Calculated properties

When hexagonal CaRh6SiAs3 in P-6m2 is calculated with DFT-r2SCAN (remark: metallic, and in good metals electrons carry most of the heat), the B/G is 2.47, the longitudinal speed of sound is 5.72 km/s, the transverse wave speed cT is 2.94 km/s, the vm is 3.29 km/s, the Debye temperature is 395 K and the κ_min is 1.1 W/mK. We ran r2SCAN+rVV10 on BaCaAu2Sb2 in P-3m1 (remark: metallic, and in good metals electrons carry most of the heat) and found that its B/G is 1.76, its longitudinal speed of sound is 3.50 km/s, its transverse wave speed cT is 1.99 km/s, its vm is 2.21 km/s, its Debye temperature is 218 K and its κ_min is 0.46 W/mK. We ran DFT-r2SCAN on monoclinic Mg2CuAuAs2 in Pm (remark: metallic, and in good metals electrons carry most of the heat) and found that its B/G is 3.02, its longitudinal speed of sound is 4.24 km/s, its transverse wave speed cT is 2.03 km/s, its vm is 2.29 km/s, its Debye temperature is 257 K and its κ_min is 0.66 W/mK. When Cr3Ti4(PO4)6 in P-1 is calculated with r2SCAN+U, the B/G is 2.17, the longitudinal speed of sound is 7.50 km/s, the transverse wave speed cT is 4.01 km/s, the vm is 4.48 km/s, the Debye temperature is 589 K and the κ_min is 1.7 W/mK. When tetragonal Rb3Cr(O2)4 in I-42m is calculated with DFT-r2SCAN, the B/G is 2.16, the longitudinal speed of sound is 3.91 km/s, the transverse wave speed cT is 2.09 km/s, the vm is 2.34 km/s, the Debye temperature is 277 K and the κ_min is 0.72 W/mK. We ran DFT-r2SCAN on monoclinic La2RhPt in P21/m (remark: metallic, and in good metals electrons carry most of the heat) and found that its B/G is 4.03, its longitudinal speed of sound is 3.39 km/s, its transverse wave speed cT is 1.46 km/s, its vm is 1.65 km/s, its Debye temperature is 169 K and its κ_min is 0.42 W/mK. We ran r2SCAN+rVV10 on monoclinic Cs2SiS3 in C2/m and found that its B/G is 2.34, its longitudinal speed of sound is 3.03 km/s, its transverse wave speed cT is 1.58 km/s, its vm is 1.77 km/s, its Debye temperature is 165 K and its κ_min is 0.34 W/mK. We ran DFT-r2SCAN on orthorhombic NbCo2Ir in Cmcm (remark: metallic, and in good metals electrons carry most of the heat) and found that its B/G is 1.83, its longitudinal speed of sound is 5.46 km/s, its transverse wave speed cT is 3.07 km/s, its vm is 3.42 km/s, its Debye temperature is 431 K and its κ_min is 1.2 W/mK. When tetragonal ScRh4CuIn2 in P4/mmm is calculated with DFT-r2SCAN (remark: metallic, and in good metals electrons carry most of the heat), the B/G is 2.46, the longitudinal speed of sound is 5.18 km/s, the transverse wave speed cT is 2.66 km/s, the vm is 2.98 km/s, the Debye temperature is 356 K and the κ_min is 0.94 W/mK. When A15 Ti3Hg in Pm-3n is calculated with DFT-r2SCAN (remark: metallic, and in good metals electrons carry most of the heat), the B/G is 1.59, the longitudinal speed of sound is 5.22 km/s, the transverse wave speed cT is 3.05 km/s, the vm is 3.39 km/s, the Debye temperature is 390 K and the κ_min is 0.94 W/mK. When 6H-perovskite Ba3MgSb2O9 is calculated with DFT-r2SCAN, the B/G is 1.93, the longitudinal speed of sound is 5.43 km/s, the transverse wave speed cT is 3.01 km/s, the vm is 3.35 km/s, the Debye temperature is 411 K and the κ_min is 1.1 W/mK. When rhombohedral Zr2NiAl3 in R-3m is calculated with DFT-r2SCAN (remark: metallic, and in good metals electrons carry most of the heat), the B/G is 1.38, the longitudinal speed of sound is 6.93 km/s, the transverse wave speed cT is 4.21 km/s, the vm is 4.65 km/s, the Debye temperature is 543 K and the κ_min is 1.3 W/mK.